DFT results

With DFT-r2SCAN, we obtain for an O atom (bonded to 2 In and 1 Ga; 3.74 Å from the defect) at interstitial H (charge +1; as a hydroxyl; nearest metals Ga at 2.4 Å, In at 2.5 Å, Ga at 2.7 Å, Ga at 2.8 Å and In at 3.2 Å) in amorphous InGaZnO_x (In/Ga/Zn molar ratio 2/2/1) (remark: such values missed their lab check; a learned potential made the glass) a nuclear quadrupole coupling constant C_Q of ¹⁷O of 3.72 MHz and a quadrupolar asymmetry parameter ηQ of 0.45.
With DFT-r2SCAN, we obtain for an O atom (neighbours Ga at 1.85 Å (which has 4 O), Ga at 1.86 Å (4 O), Ga at 1.93 Å (3 O); 3.13 Å from the defect) at an O vacancy (charge 0; the missing O was bonded to 3 Ga; nearest metals Ga at 1.4 Å, Ga at 1.6 Å, Ga at 2.3 Å, Ga at 3.4 Å and Zn at 3.4 Å) in Ga-Zn-O in the amorphous phase (Ga:Zn at. ratio 2:1) (remark: such values missed their lab check; a learned potential made the glass) a nuclear quadrupole coupling constant C_Q of ¹⁷O of 6.00 MHz and a quadrupolar asymmetry parameter ηQ of 0.19.
With DFT-r2SCAN, we obtain for an O atom (bonded to 1 In, 1 Ga and 1 Zn; 2.88 Å from the defect) at an O vacancy holding one H (charge +1; as H on metal; the missing O was bonded to 2 In, 1 Ga and 1 Zn; nearest metals Ga at 2.0 Å, In at 2.3 Å, Zn at 2.3 Å, In at 2.4 Å and Zn at 3.3 Å) in non-crystalline InGaZnO4 (remark: such values missed their lab check; a learned potential made the glass) a nuclear quadrupole coupling constant C_Q of ¹⁷O of 4.18 MHz and a quadrupolar asymmetry parameter ηQ of 0.36.
Calculations on an O atom (bonded to 1 In, 1 Ga and 1 Zn at 1.87 to 2.07 Å) in amorphous InGaZnO_x (In/Ga/Zn molar ratio 1/3/2) (melt-quench model no. 2, without defects) with HSE06 on r2SCAN geometries (remark: such values missed their lab check; a learned potential made the glass) yield a nuclear quadrupole coupling constant C_Q of ¹⁷O of 3.02 MHz.
Calculations on an O atom (bonded to 1 Ga and 2 Zn; 3.77 Å from the defect) at interstitial H (charge +1; as a hydroxyl; nearest metals Ga at 2.5 Å, Zn at 2.6 Å, Zn at 2.6 Å, Ga at 2.7 Å and In at 2.7 Å) in amorphous In-Ga-Zn oxide (In:Ga:Zn = 1:1:2) with DFT-r2SCAN (remark: such values missed their lab check; a learned potential made the glass) yield a nuclear quadrupole coupling constant C_Q of ¹⁷O of 4.91 MHz and a quadrupolar asymmetry parameter ηQ of 0.56.
Calculations on an O atom (bonded to 2 In and 2 Zn; 2.91 Å from the defect) at interstitial H (charge -1; as H on metal; nearest metals Zn at 1.7 Å, In at 1.9 Å, Zn at 2.8 Å, Zn at 2.9 Å and Zn at 3.2 Å) in amorphous In-Ga-Zn oxide (In:Ga:Zn = 1:3:6) with DFT-r2SCAN (remark: such values missed their lab check; a learned potential made the glass; usually not the lowest form at this charge) yield a nuclear quadrupole coupling constant C_Q of ¹⁷O of 2.34 MHz and a quadrupolar asymmetry parameter ηQ of 0.78.
Calculations on an O atom (bonded to 4 In; 3.47 Å from the defect) at interstitial H (charge -1; as H on metal; nearest metals In at 1.9 Å, In at 2.0 Å, Ga at 2.8 Å, Ga at 3.0 Å and In at 3.1 Å) in amorphous InGaZnO_x (In/Ga/Zn molar ratio 10/1/1) with DFT-r2SCAN (remark: such values missed their lab check; a learned potential made the glass; usually not the lowest form at this charge) yield a nuclear quadrupole coupling constant C_Q of ¹⁷O of 2.29 MHz and a quadrupolar asymmetry parameter ηQ of 0.71.
With r2SCAN with semicore states, we obtain for an O atom (bonded to 1 In and 2 Ga at 1.84 to 2.13 Å) in amorphous In-Ga oxide (In:Ga = 2:1) (defect-free, quenched sample 2) (remark: such values missed their lab check; a learned potential made the glass) a nuclear quadrupole coupling constant C_Q of ¹⁷O of 5.48 MHz.